At the DFT-r2SCAN level, CaIrPtAl$_{2}$ (P4/nmm) shows a formation energy of -1.00 eV per atom.